DFT results

Compound	Space group	System	Method	Volume [Å³/atom]
Cs₂PbCl₂At₂	I4/mmm, tetragonal	-	r²SCAN	46
ZrCd₂	I4₁/amd, tetragonal	-2.25% isotropic strain within the (001) plane	GGA-PBEsol	20